With SevenNet-0 (machine-learned potential), we obtain for a (101̄0)-oriented Co₂IrTi₃ surface in P3̄m1, no. 164 (3.7 Å film) a surface energy of 1.85 J/m2.
With DSH, we obtain for Mg₂STe in I4̄2d, no. 122 a calculated widest gap near the Fermi level of 3.993 eV and a calculated gap between filled and empty levels of 3.993 eV.
Calculations on a (101̄0)-oriented Zn₃PtY₃Si₂ surface in P6̄2m, no. 189 (11.7 Å film) with DFT (r2SCAN) yield a work function of 2.98 eV.
With hybrid DFT (HSE06), we obtain for Cd incorporated on the Sn sublattice (Cd_Sn) in SnAgSc in P6₃mc, no. 186 (1 in 12) a substitution energy of 1.31 eV.
Calculations on a neutral C vacancy (V_C) (2-fold site) in H₈CdC₄N₆S₄ in P1̄, no. 2 (46-atom cell) with SCAN+rVV10 yield a net spin moment of the cell of 2 μB and a largest spin moment on one atom of 0.741 μB.
With PET-OMat-S (machine-learned potential), we obtain for Al₄Ga₃N₇ in R3̄m, no. 166 a shear modulus (Hill average) of 162.3 GPa, a Young's modulus (Hill average) of 393.0 GPa, an elastic constant C11 of 504.4 GPa, an elastic constant C12 of 116.8 GPa, an elastic constant C13 of 64.21 GPa and an elastic constant C33 of 538.4 GPa.
Calculations on a (101̄1)-oriented Al₂PrSi₂ surface in P3̄m1, no. 164 (12.7 Å film) with DFT (PBEsol) yield a work function of 3.64 eV.
Calculations on Nb incorporated on the Hf sublattice (Nb_Hf) in InCuNiHf in P3̄m1, no. 164 (1 in 8) with hybrid DFT (HSE06) (remark: doubtful: it includes the strain energy of another functional's geometry) yield a substitution energy of 1.02 eV.
With rVV10, we obtain for a neutral vanadium vacancy (Vac_V) (next to 6 S) in V₂W₂S₇Se in P3m1, no. 156 (36-atom cell) a density of states within about 0.4 eV of the Fermi level of 0.250 states/eV per atom and a largest spin moment on one atom of 0.816 μB.
With DFT (r2SCAN), we obtain for ScHf2Al3 in Imma a density of 7.117 g/cm³, a mean distance to the nearest neighbour of 2.949 Å, a lattice constant a of 4.256 Å, a lattice constant b of 8.305 Å, a lattice constant c of 12.75 Å and a mean distance from Hf to its 12 nearest neighbours of 2.978 Å.
Calculations on Lu incorporated on the Gd sublattice (Lu_Gd) in AlNiGd in P6̄2m, no. 189 (1 in 9) with DFT (PBEsol) yield a density of states within about 0.4 eV of the Fermi level of 0.727 states/eV per atom, a spin polarisation near the Fermi level of -0.62 %, a net spin moment of the cell of 57.35 μB and a largest spin moment on one atom of 7.003 μB.
With DFT (PBEsol), we obtain for vanadium incorporated on the Si sublattice in CaF2-type NiSi₂ (6.25% V) a density of states within about 0.4 eV of the Fermi level of 0.403 states/eV per atom.
Calculations on Ni₂Mn in I4₁/amd, no. 141 with DFT-LDA (remark: doubtful: it includes the strain energy of another functional's geometry) yield an energy of formation of 0.06 eV/atom.
With PET-MAD-S 1.6 (machine-learned potential), we obtain for Cd₂Zn₄Mg₃Se₉ in Cm, no. 8 a volume of 25.2 Å³/atom.
With hybrid DFT (HSE06), we obtain for AgLa₂LiO₂Se₂ in P4̄m2, no. 115 a calculated band gap of 3.00 eV.
Calculations on C substituting for N (site 2 of 5) in CsSrN9 in C2/c (1 in 36) with hybrid DFT (HSE06) yield a lattice constant a of 9.361 Å, a lattice constant b of 10.29 Å, a lattice constant c of 9.109 Å, a mean distance from the doped site to its nearest neighbour of 1.205 Å and a change in volume per atom of 0.843 %.